formula & space group & method & total energy with respect to the Ima2 structure [meV/atom] \\
\hline
fluorite-type silica & Fm$\bar{3}$m & PBE+D2 & 1158 \\